At the r2SCAN shifted to the HSE06 gap level, La3Ge6N11 (space group P4bm) shows a refractive index at 589 nm (across c) of 2.36 and a refractive index at 589 nm (along c) of 2.31.
According to r2SCAN meta-GGA, CuAm$_{2}$(SO$_{4}$)$_{2}$(TeO$_{3}$)$_{2}$ (space group P-1, #2) has an energy above hull of 0.0 meV/atom, a cohesive energy of 4.62 eV/atom, a density of 6.15 g/cm³ and a formation energy with spin-orbit coupling of -1.829 eV/atom.
At the r2SCAN+rVV10 level, TaCl2F2 (space group Immm) shows a volume of 18.8 Å³/atom.
At the r2SCAN+U level, RbTl₂UI₆ (space group R3, no. 146) shows a mean Bader basin volume (Rb) of 30.9 Å³, a mean Bader basin volume (Tl) of 35.3 Å³, a mean Bader basin volume (U) of 24.7 Å³ and a mean Bader basin volume (I) of 56.3 Å³.